First-principles data

Formula	System	Functional	Remark	Bader charge of the attacked Zr [e]	Bader charge of the leaving O [e]
amorphous phase of ZrO$_2$	reaction Zr-O + H2S → Zr-SH + H-O of one molecule with one Zr-O bond, at one 2.04 Å bond picked as typical, with the attacked Zr bonded to 6 O, and the leaving O to 3 Zr at angles of 106° and 142° to the bond, before the molecule comes	r2SCAN+rVV10	a learned potential made the glass	2.65	-1.31